{"compound": "monoclinic ZrV3Si8", "space_group": "Cm", "method": "r2SCAN meta-GGA", "density of states N(E) averaged over approximately E_F ± 0.4 eV [states/eV per atom]": 0.473}